[GGA-PBEsol] cubic WO3, neutral vacancy on the oxygen sublattice (V_O), simulation box of 32 atoms (remark: doubtful: the moment doesn't fit the electron count, so bands are partly filled on this k-mesh): net spin moment of the cell = 0.659 μB, largest spin moment on one atom = 0.058 μB
[GGA-PBE] rhombohedral ScZnGaO4 in R3m, rhombohedral, neutral vacancy on the gallium sublattice (V_Ga), simulation box of 28 atoms: net spin moment of the cell = 3 μB, largest spin moment on one atom = 0.330 μB
[GGA-PBE] monoclinic Cd4SSe3 in Cm, monoclinic, bismuth substituting for selenium (Bi_Se) (site 1 of 3), site fraction 1/12 (remark: doubtful: the moment doesn't fit the electron count, so bands are partly filled on this k-mesh): net spin moment of the cell = 0.590 μB, largest spin moment on one atom = 0.171 μB
[LDA] monoclinic Pb4Zn2SeTe5 in Pm, monoclinic, phosphorus substituting for tellurium (P_Te) (site 4 of 5), P doping level: 20% (remark: doubtful): net spin moment of the cell = 0.000 μB, largest spin moment on one atom = 0.000 μB
[GGA-PBEsol] zircon-type LuPO4 in I41/amd, tetragonal, titanium substituting for lutetium (Ti_Lu), site fraction 1/6: net spin moment of the cell = 0.999 μB, largest spin moment on one atom = 0.893 μB
[RPBE] rhombohedral NiO in R-3m, rhombohedral, antimony substituting for nickel (Sb_Ni), site fraction 1/14 (remark: doubtful: the moment doesn't fit the electron count, so bands are partly filled on this k-mesh): net spin moment of the cell = 1.704 μB, largest spin moment on one atom = 1.393 μB
[GGA-PBE] monoclinic Si4Ge3Sn in Pm, monoclinic, neutral vacancy on the germanium sublattice (V_Ge) (site 1 of 3), +0.75% biaxial strain in the (100) plane of the ordered structure, 32-atom supercell: net spin moment of the cell = 0.004 μB, largest spin moment on one atom = 0.001 μB
[GGA-PBEsol] defect chalcopyrite CdGa2S4 in I-4, P substituting for S, 1 in 20: net spin moment of the cell = 1 μB, largest spin moment on one atom = 0.339 μB
[GGA-PBE] triclinic SiGe in P1, triclinic, neutral vacancy on the silicon sublattice (V_Si) (site 4 of 4), simulation box of 32 atoms (remark: doubtful: the moment doesn't fit the electron count, so bands are partly filled on this k-mesh): net spin moment of the cell = 0.508 μB, largest spin moment on one atom = 0.130 μB
[r²SCAN] FeScO3 in R32, neutral O vacancy (next to 2 Fe and 2 Sc), 40-atom cell: net spin moment of the cell = 0.000 μB, largest spin moment on one atom = 3.777 μB
[GGA-PBEsol] delafossite AgInO2, magnesium substituting for indium (Mg_In), Mg doping level: 14.3% (remark: doubtful: the moment doesn't fit the electron count, so bands are partly filled on this k-mesh): net spin moment of the cell = 0.871 μB, largest spin moment on one atom = 0.074 μB
[GGA-PBEsol] hexagonal In2GaAlO6 in P-6m2, hexagonal, lead substituting for indium (Pb_In), site fraction 1/6 (remark: doubtful: the moment doesn't fit the electron count, so bands are partly filled on this k-mesh): net spin moment of the cell = 0.875 μB, largest spin moment on one atom = 0.192 μB